HSE06 hybrid DFT predicts that Si-site Sb at the interface of TiSi₂(111) (C54 structure) with silicon (001) (1.12×10¹⁴ per cm²) (remark: an idealized interface; the same calculation in r2SCAN failed its lab check) has a shift of the electron barrier (doped less clean) of -0.01 eV.

r2SCAN+rVV10 predicts that Pnma LaRhO3(100) on Cmc21 HfGeTe4(010) has a work of separation of 0.71 J/m², a shortest distance across of 2.29 Å and an interface dipole of -0.09 eV.

r2SCAN with HSE06 band edges gives a HfN contact on InGaP₂(001) (remark: this method failed a lab check: a barrier's change between two contacts on one III–V crystal; this method failed a lab check: a barrier's change between two nitrides or other such compounds on Si or Ge) an electron barrier of 0.92 eV and a hole barrier of 0.81 eV.

r2SCAN+rVV10 with HSE06 band edges gives the SiGe(110) (F4̄3m)/BaSrTi₂O₆(100) (I4mm) [perovskite (110)] interface a valence offset (film less substrate) of 3.23 eV and a conduction offset (film less substrate) of 0.93 eV.

r2SCAN meta-GGA predicts that a ScSi contact on Si(110), with Ba segregation has an interface energy of 0.86 J/m².

HSE06 + SOC gives In0.3125Ga0.6875As0.25P0.75/In0.125Ga0.875As0.625P0.375 on GaAs(001) an electron barrier from the first layer into the second of -0.071 eV, a hole barrier from the first layer into the second of -0.175 eV, a calculated first layer's gap of 1.732 eV and a calculated second layer's gap of 1.486 eV.

r2SCAN+rVV10 gives FePd(101) (P4/mmm)/PdF₄(010) (Fdd2) a shortest distance across of 1.94 Å.

r2SCAN+rVV10 gives the TiSi₂(111) (C54 type)–Ce(111) interface a spacing of 1.75 Å.